Simulation summary

PET-MAD-S 1.6 (machine-learned potential) run on Co2TiZr2Si3 in Cmc21, orthorhombic, biaxially strained by +2% in the (001) plane finished: energy relative to the unstrained cell = 10.76 meV/atom, mean in-plane stress, positive in tension = 5.655 GPa
PBEsol run on Sn4S3Te in Amm2, orthorhombic, +1.6% equibiaxial strain in (100), other strain components zero finished: energy relative to the unstrained cell = 3.877 meV/atom, mean in-plane stress, positive in tension = 1.600 GPa
PET-OMat-S (machine-learned potential) run on BaB2O4 in R3c, -2% uniaxial strain along [0001] finished: energy relative to the unstrained cell = 0.734 meV/atom, uniaxial stress, positive in tension = -0.854 GPa
MS1 run on FeYB in P4/nmm, tetragonal, biaxially strained by +3% in the (001) plane (remark: doubtful) finished: energy relative to the unstrained cell = 22.01 meV/atom, mean in-plane stress, positive in tension = 1.450 GPa
PBEsol run on Co3V in P63/mmc, hexagonal, biaxially strained by -3% in the (0001) plane finished: energy relative to the unstrained cell = 40.35 meV/atom, mean in-plane stress, positive in tension = -22.18 GPa
PET-MAD-S 1.6 (machine-learned potential) run on InSc2Al4N7 in R3m, +1% biaxial strain in the (0001) plane finished: energy relative to the unstrained cell = 2.769 meV/atom, mean in-plane stress, positive in tension = 3.594 GPa
r2SCAN run on Ba2AlNbO6 (barium aluminum niobate) in Fm-3m, cubic, +2% equibiaxial strain in (111), other strain components zero finished: energy relative to the unstrained cell = 12.54 meV/atom, mean in-plane stress, positive in tension = 8.039 GPa
GFN1-xTB (tight binding) run on Si3Ge5 in R3m, +3% biaxial strain in the (0001) plane finished: energy relative to the unstrained cell = 18.54 meV/atom, mean in-plane stress, positive in tension = 3.963 GPa
LDA run on SnGe in Amm2, orthorhombic, -1.5% axial strain along [100] at fixed cross-section (remark: doubtful) finished: energy relative to the unstrained cell = 2.070 meV/atom
r2SCAN run on K6AsBi in P-6m2, -1% biaxial strain in the (10-10) plane finished: energy relative to the unstrained cell = 0.754 meV/atom, mean in-plane stress, positive in tension = -0.271 GPa
MACE-MPA-0 (machine-learned potential) run on NiIrFeV in Pmmm, orthorhombic, biaxially strained by +1% in the (001) plane finished: energy relative to the unstrained cell = 2.586 meV/atom, mean in-plane stress, positive in tension = 3.277 GPa
r2SCAN run on In4BAs3Sb2 in Cm, +2% biaxial strain in the (001) plane, other dimensions held finished: energy relative to the unstrained cell = 8.556 meV/atom, mean in-plane stress, positive in tension = 2.465 GPa
PET-MAD-S 1.6 (machine-learned potential) run on Pb3Cd2S3Te2 in R3m, -1.5% uniaxial strain along [1-100] finished: energy relative to the unstrained cell = 0.859 meV/atom, uniaxial stress, positive in tension = -0.665 GPa
MACE-MPA-0 (machine-learned potential) run on InAl4As4Sb in R3m, +0.5% biaxial strain in the (0001) plane finished: energy relative to the unstrained cell = 0.498 meV/atom, mean in-plane stress, positive in tension = 0.618 GPa
r2SCAN run on β-cesium tin tribromide, +3% equibiaxial strain in (001), other strain components zero finished: energy relative to the unstrained cell = 8.914 meV/atom, mean in-plane stress, positive in tension = 1.216 GPa
CHGNet 0.3.0+D3(BJ) (machine-learned potential) run on C6Br6 in P21/c, monoclinic, +1.5% equibiaxial strain in (100), other strain components zero (remark: doubtful: it relaxed to a cell whose proportions differ from the given one's by over 8%) finished: energy relative to the unstrained cell = 0.474 meV/atom, mean in-plane stress, positive in tension = 0.221 GPa
MACE-MPA-0 (machine-learned potential) run on Al5Ni4Ta in P4/mmm, tetragonal, +1.5% equibiaxial strain in (001), other strain components zero finished: energy relative to the unstrained cell = 6.481 meV/atom, mean in-plane stress, positive in tension = 5.192 GPa
GFN1-xTB (tight binding) run on AlGa2PAs2 in Imm2, orthorhombic, biaxially strained by -1% in the (010) plane finished: energy relative to the unstrained cell = 1.767 meV/atom, mean in-plane stress, positive in tension = -1.263 GPa
PET-MAD-S 1.6 (machine-learned potential) run on WTiSi2 in Pmn21, -3.6% biaxial strain in the (010) plane, other dimensions held (remark: doubtful: it relaxed to a cell whose proportions differ from the given one's by over 8%) finished: energy relative to the unstrained cell = 56.36 meV/atom, mean in-plane stress, positive in tension = -19.11 GPa
PET-MAD-S 1.6 (machine-learned potential) run on YNi2B2 in Fddd, +1% uniaxial strain along [001] (remark: doubtful: it relaxed to a cell whose proportions differ from the given one's by over 8%) finished: energy relative to the unstrained cell = 0.272 meV/atom, uniaxial stress, positive in tension = 0.534 GPa
r2SCAN run on Zr3GeO8 in I-42m, -1.6% uniaxial strain along [001] finished: energy relative to the unstrained cell = 2.890 meV/atom, uniaxial stress, positive in tension = -5.017 GPa
PET-OMAD-S (machine-learned potential) run on HfNb3O8 in Pmmm, orthorhombic, +2% axial strain along [100] at fixed cross-section finished: energy relative to the unstrained cell = 5.097 meV/atom, uniaxial stress, positive in tension = 6.767 GPa
MACE-MPA-0 (machine-learned potential) run on Au8In2SnPbSb4 in Cmmm, +3% shear strain between [100] and [010] finished: energy relative to the unstrained cell = 0.138 meV/atom, shear stress = 0.061 GPa
MEAM (force field) run on Co5Ti3 in Cmmm, orthorhombic, +1% [001] uniaxial strain finished: energy relative to the unstrained cell = 0.282 meV/atom, uniaxial stress, positive in tension = 0.768 GPa
PBEsol run on CuMo2Al3 in P4/mmm, tetragonal, biaxially strained by -2% in the (001) plane (remark: doubtful) finished: energy relative to the unstrained cell = 8.724 meV/atom
CHGNet 0.3.0 (machine-learned potential) run on MnP-type molybdenum monoarsenide, biaxially strained by +2% in the (001) plane finished: energy relative to the unstrained cell = 3.550 meV/atom, mean in-plane stress, positive in tension = 1.546 GPa
PBEsol run on Cu7Hg3 in C2/m, monoclinic, -1.5% [001] uniaxial strain (remark: doubtful) finished: energy relative to the unstrained cell = 1.429 meV/atom
r2SCAN run on PtLi7 in Fm-3m, +2% biaxial strain in the (001) plane finished: energy relative to the unstrained cell = 0.793 meV/atom, mean in-plane stress, positive in tension = 0.304 GPa
PET-OMat-S (machine-learned potential) run on MnCo2Ge in Fm-3m, +3% biaxial strain in the (001) plane, other dimensions held finished: energy relative to the unstrained cell = 26.71 meV/atom, mean in-plane stress, positive in tension = 11.53 GPa
PET-OMat-S (machine-learned potential) run on CuPtF4 in Immm, orthorhombic, +3% [100] uniaxial strain finished: energy relative to the unstrained cell = 1.611 meV/atom, uniaxial stress, positive in tension = 1.223 GPa
PBEsol run on SnAg3 in P63/mmc, hexagonal, biaxially strained by +0.8% in the (10-10) plane finished: energy relative to the unstrained cell = 0.785 meV/atom, mean in-plane stress, positive in tension = 0.897 GPa
PET-OMat-S (machine-learned potential) run on AlAg4Sc5 in P4/mmm, tetragonal, +1.5% equibiaxial strain in (100), other strain components zero finished: energy relative to the unstrained cell = 4.396 meV/atom, mean in-plane stress, positive in tension = 2.259 GPa